We ran DFT-PBEsol on CuIrSiS4 (Imma) and found that its conduction-band effective mass is 0.41 m_e.